Simulation summary

When In8CuCa2 (space group P4/mmm, tetragonal) is calculated with r2SCAN, the plasma frequency is 5.95 eV, the rms Fermi velocity is 9.00 ×10⁵ m/s, the resistivity times mean free path is 13.3 ×10⁻¹⁶ Ω m², the lowest plasma frequency is 5.08 eV, the highest plasma frequency is 6.34 eV and the resistivity times mean free path along best axis is 12.1 ×10⁻¹⁶ Ω m².

When In3Pd12Ti (space group P4/mmm, tetragonal) is calculated with r2SCAN, the plasma frequency is 3.39 eV, the rms Fermi velocity is 3.33 ×10⁵ m/s, the resistivity times mean free path is 16.8 ×10⁻¹⁶ Ω m², the lowest plasma frequency is 1.99 eV, the highest plasma frequency is 3.90 eV and the resistivity times mean free path along best axis is 13.5 ×10⁻¹⁶ Ω m².

We ran r2SCAN on Zn3Ni2La4 (space group C2/m, monoclinic) and found that its plasma frequency is 2.73 eV, its rms Fermi velocity is 2.91 ×10⁵ m/s, its resistivity times mean free path is 20.8 ×10⁻¹⁶ Ω m², its lowest plasma frequency is 2.64 eV, its highest plasma frequency is 2.80 eV and its resistivity times mean free path along best axis is 19.6 ×10⁻¹⁶ Ω m².

We ran r2SCAN on Y2TiNbGe2 (space group P-4m2) and found that its plasma frequency is 2.59 eV, its rms Fermi velocity is 3.36 ×10⁵ m/s, its resistivity times mean free path is 24.9 ×10⁻¹⁶ Ω m², its lowest plasma frequency is 0.34 eV, its highest plasma frequency is 3.17 eV and its resistivity times mean free path along best axis is 16.8 ×10⁻¹⁶ Ω m².